First-principles data

At the r²SCAN level, C on Si's site with added F near the interface of SiO2 on the polar faces of 4H-SiC (3.2 Å into the 4H-SiC from interface 1, the Si face, (0001), of 4H-SiC against SiO2) (remark: one site in one model; its depth differs with its charge; the same calculation in HSE06 missed its lab check) shows a transition level above valence band of 4H-SiC (+1/0) of 1.37 eV and a transition level above valence band of 4H-SiC (0/-1) of 2.23 eV.